PBEsol run on Ag₂BeGeS₄ in #82 finished: ε_s = 10.2
PBE0 run on HfO₅W in #12, neutral oxygen vacancy (V_O) (next to 2 Hf and 1 W), supercell size: 28 atoms finished: calculated widest band gap in the vicinity of the Fermi level = 1.974 eV, calculated energy gap between occupied and unoccupied states = 1.945 eV
WC run on Al₄AsPSb₂ in #160, neutral aluminum-on-antimony antisite defect (Al_Sb) (site 2 of 2), 32-atom supercell, referenced to the pure elements (remark: doubtful: it includes the strain energy of another functional's geometry) finished: E_f = 1.88 eV
PBEsol run on CoFe₃Ni₁₂ in #123, copper atom occupying a nickel lattice site (Cu_Ni) (site 1 of 5), Cu doping level: 4.17% finished: average DOS within approximately ±0.4 eV of the Fermi level = 1.021 states/eV per atom, spin polarization near the Fermi level = -65.72 %, net μ_spin per cell = 35.41 μB, largest atomic spin magnetic moment = 2.869 μB
PBEsol run on Ba₃Ge₂Zn₄ in #12, (110) surface plane, 12.4 Å thin film finished: WF = 3.16 eV
r2SCAN run on Ga₃Ge₂RuY₃ in #189, (101̄0) surface plane, 17.9 Å thin film finished: calculated E_g = 0.00 eV
r2SCAN run on tetragonal germanium phosphide, neutral germanium-on-phosphorus antisite defect (Ge_P), Ge-rich limit, 32-atom supercell finished: E_f = 0.68 eV
r2SCAN+rVV10 run on C₂MoNb in #189 finished: E_f = -0.23 eV atom⁻¹
HSE06 run on Mg4STe3 in Pmn21 finished: unit-cell parameter a = 8.871 Å, unit cell dimension b = 7.677 Å, unit-cell parameter c = 7.186 Å
HSE06 run on B2 AlY, (110) surface plane, 7.6 Å thin film finished: average DOS within approximately ±0.2 eV of the Fermi level = 0.621 states/eV per atom
HSE06 run on Ti3NbMn4 in Pmmm, Ta substituting for Ti (14-fold site), 1 in 12 finished: substitution energy E_sub = -0.69 eV
AM05 run on AuCsPRb in #40 finished: calculated widest band gap in the vicinity of the Fermi level = 0.952 eV, calculated energy gap between occupied and unoccupied states = 0.952 eV
rVV10 run on Cl₄MoOTl in #5, two-dimensional (2D) nanosheet, 1L finished: E_f = -1.30 eV atom⁻¹
HSE12s run on AgIr₂Mg₆ in #164, (101̄0) surface plane, 7.9 Å thin film (remark: doubtful: it includes the strain energy of another functional's geometry) finished: surface formation energy = 1.35 J m⁻²
r2SCAN run on As₂Ca₃PS₃Y₃ in #8 finished: polycrystalline transverse sound velocity = 3.529 km s⁻¹, θ_D from elastic constants = 403.0 K
optPBE-vdW run on InPd₂Ti in #194, (101̄0) surface plane, 11.4 Å thin film finished: average DOS within approximately ±0.2 eV of the Fermi level = 0.776 states/eV per atom
HSE06 run on As₉CsMg₁₂Rb₂ in #65 finished: density = 3.310 g/cc, average nearest-neighbour interatomic distance = 2.789 Å, unit-cell parameter a = 6.304 Å, unit cell dimension b = 18.91 Å, unit-cell parameter c = 10.69 Å, mean separation ⟨d⟩ between cesium and its 20 closest neighbors = 4.171 Å
HISS+SOC run on CdClO₂Sb in #11 finished: calculated E_g = 3.99 eV
AM05 run on antimony oxysulfide in #36 (remark: doubtful: it includes the strain energy of another functional's geometry) finished: E_f = -0.49 eV atom⁻¹
PBEsol run on Ir₇V in #225, neutral vanadium-on-iridium antisite defect (next to 10 Ir and 2 V), Ir-rich limit, 32-atom supercell finished: E_f = 1.11 eV
r2SCAN run on AuCuIn₄ in #123, neutral gold-on-copper antisite defect (Au_Cu), 24-atom supercell, referenced to the pure elements finished: E_f = -0.70 eV
HSE06 run on AuSc₄Se₃ in #13, neutral gold vacancy (V_Au), supercell size: 32 atoms finished: average DOS within approximately ±0.4 eV of the Fermi level = 0.426 states/eV per atom
r2SCAN run on AgFe₂S₃ in #14, (001) surface plane, 10.6 Å thin film (remark: doubtful: it includes the strain energy of another functional's geometry) finished: surface formation energy = 0.27 J m⁻²
rev-vdW-DF2 run on C₅Y₄ in #55, lanthanum atom occupying an yttrium lattice site (La_Y) (5-fold site), 1 out of 16 (remark: doubtful: it includes the strain energy of another functional's geometry) finished: substitution energy E_sub = 0.64 eV